Calculated properties

tetragonal perovskite BaTiO3, uniaxial [100] strain of -1% by DFT (r2SCAN) => energy relative to the unstrained cell 0.912 meV/atom, uniaxial stress, positive in tension -2.250 GPa
hexagonal Ba3 Nb2 O9 Pb1 in P6_3/mmc, under biaxial strain of -0.5% in the (0001) plane by DFT (PBEsol) => energy relative to the unstrained cell 0.488 meV/atom, mean in-plane stress, positive in tension -0.863 GPa
rhombohedral Li2 Nb1 P1 S6 in R3, +2% strain along the [1-100] axis, no transverse cell relaxation by PBE+D3(BJ) => energy relative to the unstrained cell 1.133 meV/atom, uniaxial stress, positive in tension 1.137 GPa
Se4 Sn1 Ti1, 2D sheet, both in-plane lattice constants changed by -1.5% by PET-OMat-S (machine-learned potential) => energy relative to the unstrained cell 4.006 meV/atom, mean in-plane stress, positive in tension -1.094 N/m
monoclinic ordered Ge0.375Si0.625 in Cm, under biaxial strain of -1.5% in the (100) plane by DFT (r2SCAN) => energy relative to the unstrained cell 6.146 meV/atom, mean in-plane stress, positive in tension -2.918 GPa
Cu2ZnSnS4 in I-42m, +0.8% uniaxial strain along [001] by DFT (r2SCAN) => energy relative to the unstrained cell 0.208 meV/atom, uniaxial stress, positive in tension 0.439 GPa
tetragonal C5 Si3 Ta2 in I-4m2, under biaxial strain of +1.6% in the (001) plane, other dimensions fixed by PET-OMAD-S (machine-learned potential) => energy relative to the unstrained cell 8.279 meV/atom, mean in-plane stress, positive in tension 6.768 GPa
monoclinic Hf5 N5 O2 in C2/m, under biaxial strain of +1.6% in the (001) plane by PET-OMat-S (machine-learned potential) => energy relative to the unstrained cell 9.834 meV/atom, mean in-plane stress, positive in tension 8.191 GPa
cubic Mg1 O6 Re1 Sr2 in Fm-3m, [001]–[110] shear strain: +3.6% by MACE-MPA-0 (machine-learned potential) => energy relative to the unstrained cell 3.558 meV/atom, shear stress 2.474 GPa
rhombohedral B2 N1 P1 in R3m, uniaxial [0001] strain of +1.6% by DFT (PBEsol) => energy relative to the unstrained cell 3.884 meV/atom, uniaxial stress, positive in tension 9.010 GPa
hexagonal Cu1 Mg1 O2 in P-6m2, under biaxial strain of +2% in the (0001) plane by PBEsol+U (remark: doubtful) => energy relative to the unstrained cell 6.465 meV/atom
rhombohedral C2 N3 Nb4 Zr1 in R3m, under biaxial strain of +0.8% in the (0001) plane by PET-MAD-S 1.6 (machine-learned potential) => energy relative to the unstrained cell 1.579 meV/atom, mean in-plane stress, positive in tension 2.951 GPa
rhombohedral C1 Pb1 Sn1 Te1 in R3m, uniaxial [11-20] strain of +3% by rev-vdW-DF2 (remark: doubtful) => energy relative to the unstrained cell 3.605 meV/atom
hexagonal Mo1 S4 Zr1 in P-6m2, under biaxial strain of -1.6% in the (0001) plane by DFT-LDA => energy relative to the unstrained cell 7.770 meV/atom, mean in-plane stress, positive in tension -4.069 GPa
hexagonal C1 F1 K1 O3 Sr1 in P-6m2, under biaxial strain of +3% in the (11-20) plane by DFT (PBE) => energy relative to the unstrained cell 6.543 meV/atom, mean in-plane stress, positive in tension 2.212 GPa
orthorhombic Fe3 Mn1 in Pmm2, under biaxial strain of +1.6% in the (010) plane by PET-OMat-S (machine-learned potential) => energy relative to the unstrained cell 7.170 meV/atom, mean in-plane stress, positive in tension 5.962 GPa
tetragonal Ge1 S2 in I-42d, uniaxial [110] strain of +3% by PET-OMat-S (machine-learned potential) => energy relative to the unstrained cell 1.210 meV/atom, uniaxial stress, positive in tension 0.504 GPa
fergusonite LaNbO4 in C2/c, under biaxial strain of +0.5% in the (010) plane by DFT (PBEsol) => energy relative to the unstrained cell 0.520 meV/atom, mean in-plane stress, positive in tension 1.325 GPa
monoclinic ordered Sn0.25Ge0.75Te in C2/m, uniaxial [100] strain of -2.4% by DFT (r2SCAN) => energy relative to the unstrained cell 3.526 meV/atom, uniaxial stress, positive in tension -1.573 GPa
m-ZrO2, uniaxial [001] strain of -1% by rigid-ion Morse (force field) => energy relative to the unstrained cell 0.654 meV/atom, uniaxial stress, positive in tension -1.897 GPa
hexagonal In4 O4 S1 Se1 in P-6m2, under biaxial strain of +1% in the (0001) plane, other dimensions fixed by DFT (PBEsol) => energy relative to the unstrained cell 2.198 meV/atom, mean in-plane stress, positive in tension 2.689 GPa
orthorhombic Ba3 O9 Sn1 Ti2 in Amm2, +2.4% strain along the [001] axis, no transverse cell relaxation by SevenNet-l3i5 (machine-learned potential) => energy relative to the unstrained cell 4.672 meV/atom, uniaxial stress, positive in tension 4.316 GPa
tetragonal Hf1 O6 Pb2 Sn1 in I4/m, under biaxial strain of +0.8% in the (100) plane by SevenNet-l3i5 (machine-learned potential) => energy relative to the unstrained cell 1.488 meV/atom, mean in-plane stress, positive in tension 2.093 GPa
In5GaAs6 in Pm, -1.5% biaxial strain in the (010) plane by DFT (PBE) => energy relative to the unstrained cell 4.022 meV/atom, mean in-plane stress, positive in tension -1.472 GPa
rhombohedral Bi2 Ge1 I2 Sb2 in R-3m, under biaxial strain of -2.4% in the (0001) plane by rev-vdW-DF2 => energy relative to the unstrained cell 8.773 meV/atom, mean in-plane stress, positive in tension -1.765 GPa
orthorhombic Ge1 Si4 Sn1 in Imm2, under biaxial strain of +0.5% in the (001) plane by GFN1-xTB (tight binding) => energy relative to the unstrained cell 0.381 meV/atom, mean in-plane stress, positive in tension 0.511 GPa
Hf4AgCu in C2/m, -3% uniaxial strain along [001] by MACE-MPA-0 (machine-learned potential) => energy relative to the unstrained cell 7.520 meV/atom, uniaxial stress, positive in tension -4.041 GPa
monoclinic Ag2 Ni1 Sn1 in Pm, under biaxial strain of +3.6% in the (001) plane, other dimensions fixed by SevenNet-0 (machine-learned potential) => energy relative to the unstrained cell 20.29 meV/atom, mean in-plane stress, positive in tension 4.696 GPa
monoclinic C1 N5 Ti6 in P2/m, [010]–[100] shear strain: +1.12% by GFN1-xTB (tight binding) => energy relative to the unstrained cell 0.412 meV/atom, shear stress 1.241 GPa
rhombohedral Ca1 F6 Pd1 in R-3, under biaxial strain of -2% in the (0001) plane by MACE-MPA-0 (machine-learned potential) => energy relative to the unstrained cell 1.231 meV/atom, mean in-plane stress, positive in tension -0.587 GPa
defect chalcopyrite CdGa2Te4, under biaxial strain of +1.2% in the (001) plane by r²SCAN+D3(BJ) => energy relative to the unstrained cell 1.041 meV/atom, mean in-plane stress, positive in tension 0.429 GPa
Ag4In in P-6m2, +2.4% biaxial strain in the (0001) plane by DFT (PBEsol) (remark: doubtful) => energy relative to the unstrained cell 8.622 meV/atom